r²SCAN predicts that WMo2Si6 in I4/mmm has a cell volume per atom of 13.4 Å³ per atom.